formula  space group  case  functional  result
silicon  #227  As dopant replacing Si at the Frank partial bounding an intrinsic stacking fault, Burgers vector 1/3⟨111⟩, line along ⟨110⟩, fault plane (111), core structure: 5/7 ring, with every atom fourfold, one defect per 15.4 Å of line  r2SCAN meta-GGA  nearest-neighbor distance of As at the dislocation core, charge state +1 2.32 Å; net atomic charge of As at the dislocation core from Löwdin population analysis, charge state +1 0.05 e; distance r from the core center, most stable site, charge state +1 3.3 Å; percentage excess in Voronoi volume, in the pristine core, at its preferred site in charge state +1 -10.0 %
aluminum nitride  #186  N-site As at an a+c mixed threading dislocation (TMD), b = 1/3⟨11-23⟩, line direction [0001], slip plane (1-100), lowest-energy core found, one defect every 10.0 Å along the line  r2SCAN meta-GGA  nearest-neighbor distance of As at the dislocation core, charge state 0 2.35 Å; net atomic charge of As at the dislocation core from Löwdin population analysis, charge state 0 -0.35 e; distance r from the core center, most stable site, charge state 0 3.7 Å; percentage excess in Voronoi volume, in the pristine core, at its preferred site in charge state 0 17.2 %
silicon carbide  #186  As replacing Si at an edge-type threading dislocation with an a-type Burgers vector, polytype 4H, 1/3⟨11-20⟩(1-100) slip system, ξ = [0001], minimum-energy core among those found, linear defect density of 1 per 10.1 Å  r2SCAN meta-GGA  distance between arsenic and its closest atom in the bulk, charge +1 1.92 Å; Löwdin atomic charge on As in the bulk (q = +1) 1.20 e